{"compound": "polar Pca2₁ phase of HfO₂ with 6.25 cat.% La and compensating vacancies on 1.56% of O sites", "system": "biaxially strained (+2%) (001) film, single Hf₃₀La₂O₆₃ SQS, coherent polarization reversal, O-crossing path through Pbcm (cation planes traversed)", "method": "r2SCAN meta-GGA", "remark": "the same calculation in r2SCAN+rVV10 missed its lab check; real films switch at far lower fields", "intrinsic switching field from the maximum slope of the energy path, forward [MV/cm]": 17.7, "E_c,int from the path's maximum slope, backward direction [MV/cm]": 17.8}
{"compound": "Hf₀.₅Zr₀.₅O₂ (polar orthorhombic, No. 29) doped with Al and Mo on 12.5% and 6.25% of the cation sites respectively", "system": "no applied stress, Hf₁₃Zr₁₃Al₄Mo₂O₆₄ quasirandom supercell (one configuration), homogeneous reversal via polar-spacer layer interchange", "method": "r2SCAN meta-GGA", "remark": "the same calculation in r2SCAN+rVV10 missed its lab check; another path to the same state is lower; real films switch at far lower fields", "intrinsic switching field from the maximum slope of the energy path, forward [MV/cm]": 4.9, "E_c,int from the path's maximum slope, backward direction [MV/cm]": 8.4}
{"compound": "polar Pca2₁ phase of ZrO₂ with 6.25 cat.% La and compensating vacancies on 1.56% of O sites", "system": "biaxially strained (+3%) (001) film, single Zr₃₀La₂O₆₃ SQS, coherent polarization reversal, O-crossing path through Pbcm (cation planes traversed)", "method": "DFT (PBEsol)", "remark": "the same calculation in r2SCAN+rVV10 missed its lab check; real films switch at far lower fields", "intrinsic switching field from the maximum slope of the energy path, forward [MV/cm]": 13.9, "E_c,int from the path's maximum slope, backward direction [MV/cm]": 13.8}
{"compound": "polar Pca2₁ phase of Hf₀.₅Zr₀.₅O₂ with 12.5 cat.% Tb and compensating vacancies on 3.12% of O sites", "system": "fully relaxed, one Hf₁₄Zr₁₄Tb₄O₆₂ SQS, uniform shift-across (SA) switching path through Pbcm, O passing through the cation planes", "method": "r2SCAN+rVV10", "remark": "this method missed its lab check; real films switch at far lower fields", "intrinsic switching field from the maximum slope of the energy path, forward [MV/cm]": 20.8, "E_c,int from the path's maximum slope, backward direction [MV/cm]": 28.9}
{"compound": "wurtzite-type ZnO with calcium substituted on 8.33% of the cation sites", "system": "biaxially strained (+2%) (0001) film, single Zn₄₄Ca₄O₄₈ SQS, coherent polarization reversal through the layered hexagonal phase", "method": "DFT (PBEsol)", "remark": "the same calculation in r2SCAN+rVV10 missed its lab check; real films switch at far lower fields", "intrinsic switching field from the maximum slope of the energy path, forward [MV/cm]": 17.3, "E_c,int from the path's maximum slope, backward direction [MV/cm]": 17.5}
{"compound": "Ca and Hf co-doped wurtzite GaN (16.7% and 16.7% of cation sites, respectively)", "system": "biaxially strained (0%) (0001) film, single Ga₃₂Ca₈Hf₈N₄₈ SQS, coherent polarization reversal through the layered hexagonal phase", "method": "r2SCAN meta-GGA", "remark": "the same calculation in r2SCAN+rVV10 missed its lab check; real films switch at far lower fields", "intrinsic switching field from the maximum slope of the energy path, forward [MV/cm]": 27.6, "E_c,int from the path's maximum slope, backward direction [MV/cm]": 28.2}
{"compound": "Al,Sc-codoped polar orthorhombic (Pca2_1) Hf₀.₅Zr₀.₅O₂ with Al on 3.12% and Sc on 3.12% of the cation sites and compensating vacancies on 1.56% of the O sites", "system": "zero pressure, single Hf₁₅Zr₁₅AlScO₆₃ SQS realization, uniform (no nucleation or domain walls) switching through the tetragonal phase", "method": "DFT (PBEsol)", "remark": "the same calculation in r2SCAN+rVV10 missed its lab check; real films switch at far lower fields", "intrinsic switching field from the maximum slope of the energy path, forward [MV/cm]": 10.5, "E_c,int from the path's maximum slope, backward direction [MV/cm]": 9.3}
{"compound": "polar orthorhombic ZrO₂ (space group 29) with a cation-site Sn fraction of 6.25%", "system": "biaxially strained (-2%) (111) film, single Zr₃₀Sn₂O₆₄ SQS, coherent polarization reversal, O-crossing path through Pbcm (cation planes traversed)", "method": "r2SCAN+rVV10", "remark": "this method missed its lab check; real films switch at far lower fields", "intrinsic switching field from the maximum slope of the energy path, forward [MV/cm]": 12.3, "E_c,int from the path's maximum slope, backward direction [MV/cm]": 12.4}
{"compound": "polar orthorhombic (Pca21) HfO2 with Ho on 12.5% of the cation sites and compensating vacancies on 3.12% of the O sites", "system": "stress-free, one quasi-random Hf28Ho4O62 cell, uniform polarization reversal with oxygen crossing the cation planes, through Pbcm", "method": "r2SCAN+rVV10", "remark": "this method missed its lab check; real films switch at far lower fields", "intrinsic switching field from the maximum slope of the energy path, forward [MV/cm]": 23.1, "E_c,int from the path's maximum slope, backward direction [MV/cm]": 29.8}
{"compound": "polar Pca2₁ phase of Hf₀.₅Zr₀.₅O₂ with 6.25 cat.% Ca and compensating vacancies on 3.12% of O sites", "system": "biaxially strained (-2%) (001) film, single Hf₁₅Zr₁₅Ca₂O₆₂ SQS, coherent polarization reversal, O-crossing path through Pbcm (cation planes traversed)", "method": "DFT (PBEsol)", "remark": "the same calculation in r2SCAN+rVV10 missed its lab check; real films switch at far lower fields", "intrinsic switching field from the maximum slope of the energy path, forward [MV/cm]": 19.9, "E_c,int from the path's maximum slope, backward direction [MV/cm]": 20.1}
{"compound": "polar Pca2₁ phase of Hf₀.₅Zr₀.₅O₂ with 6.25 cat.% Eu and compensating vacancies on 1.56% of O sites", "system": "fully relaxed, one Hf₁₅Zr₁₅Eu₂O₆₃ SQS, uniform shift-across (SA) switching path through Pbcm, O passing through the cation planes", "method": "DFT (PBEsol)", "remark": "the same calculation in r2SCAN+rVV10 missed its lab check; real films switch at far lower fields", "intrinsic switching field from the maximum slope of the energy path, forward [MV/cm]": 17.4, "E_c,int from the path's maximum slope, backward direction [MV/cm]": 16.4}
{"compound": "Be and Ti co-doped wurtzite AlN (16.7% and 16.7% of cation sites, respectively)", "system": "zero stress, single Al₃₂Be₈Ti₈N₄₈ SQS, homogeneous polarization switching via the nonpolar h-BN-like phase", "method": "DFT (PBEsol)", "remark": "the same calculation in r2SCAN+rVV10 missed its lab check; real films switch at far lower fields", "intrinsic switching field from the maximum slope of the energy path, forward [MV/cm]": 13.2, "E_c,int from the path's maximum slope, backward direction [MV/cm]": 13.2}
{"compound": "polar Pca2₁ phase of Hf₀.₅Zr₀.₅O₂ with 6.25 cat.% Er and compensating vacancies on 1.56% of O sites", "system": "(111) film with ε_xx = ε_yy = -2% in the film plane, one Hf₁₅Zr₁₅Er₂O₆₃ SQS supercell, homogeneous reversal, former spacer layers carrying the polarization afterwards and former polar layers acting as spacers", "method": "r2SCAN+rVV10", "remark": "this method missed its lab check; real films switch at far lower fields", "intrinsic switching field from the maximum slope of the energy path, forward [MV/cm]": 8.5, "E_c,int from the path's maximum slope, backward direction [MV/cm]": 7.6}
{"compound": "Hf₀.₅Zr₀.₅O₂ (polar orthorhombic, No. 29) doped with Ge and Ti on 6.25% and 6.25% of the cation sites respectively", "system": "zero pressure, single Hf₁₄Zr₁₄Ge₂Ti₂O₆₄ SQS realization, uniform (no nucleation or domain walls) switching through the tetragonal phase", "method": "r2SCAN+rVV10", "remark": "this method missed its lab check; real films switch at far lower fields", "intrinsic switching field from the maximum slope of the energy path, forward [MV/cm]": 8.4, "E_c,int from the path's maximum slope, backward direction [MV/cm]": 7.4}
{"compound": "wurtzite AlN with Zn on 12.5% of the cation sites and W on 4.17% of the cation sites", "system": "stress-free, one quasi-random Al40Zn6W2N48 cell, uniform polarization reversal through the layered hexagonal structure", "method": "DFT-LDA", "remark": "the same calculation in r2SCAN+rVV10 missed its lab check; real films switch at far lower fields", "intrinsic switching field from the maximum slope of the energy path, forward [MV/cm]": 20.9, "E_c,int from the path's maximum slope, backward direction [MV/cm]": 20.9}
{"compound": "HfO₂ (polar orthorhombic, No. 29) doped with Y and Ta on 6.25% and 6.25% of the cation sites respectively", "system": "(001)-oriented film at -2% epitaxial strain, biaxial, one Hf₂₈Y₂Ta₂O₆₄ special quasirandom structure, uniform switching through the t-phase", "method": "r2SCAN meta-GGA", "remark": "the same calculation in r2SCAN+rVV10 missed its lab check; real films switch at far lower fields", "intrinsic switching field from the maximum slope of the energy path, forward [MV/cm]": 21.4, "E_c,int from the path's maximum slope, backward direction [MV/cm]": 24.1}